## interstitial H in amorphous In-Sn-Zn oxide (In:Sn:Zn = 1:1:1), charge 0, with H bonded to Zn at 1.57 Å, and 2.34 Å from the nearest O
r2SCAN meta-GGA results
remark: a learned potential made the glass
Bader charge of H: -0.23 e

## tantalum nitride (Ta5N6) in #193, one H atom captured by the N monovacancy, H next to 4 Ta
r2SCAN meta-GGA results
remark: the real crystal is probably full of vacancies, unlike this ideal one
Bader charge on H: -0.46 e
QTAIM atomic basin volume of H: 5.5 Å^3

## additional H atom in a-Ru72B28, in one cell, at the highest saddle of the easiest endless path, with nearby atoms Ru 1.67, Ru 1.69, Ru 1.75 Å away
r2SCAN meta-GGA results
remark: a learned potential made the glass
Bader charge on H: -0.22 e
approximate partial molar volume of hydrogen (per atom): 3.7 Å^3
displacement of the most displaced host atom (Ru): 0.22 angstrom

## V_O+H complex in a-InZnO with In:Zn = 1:3, charge 0, with H bonded to Zn at 1.62 Å, In at 1.97 Å, and 2.52 Å from the nearest O
r2SCAN meta-GGA results
remark: a learned potential made the glass
Bader charge of H: -0.45 e

## single H trapped in an O vacancy in amorphous In2O3 (150-atom models), charge 0, with H bonded to In at 1.85 Å, In at 2.06 Å, In at 2.34 Å, and 2.38 Å from the nearest O
r2SCAN meta-GGA results
remark: a learned potential made the glass
Bader charge of H: -0.47 e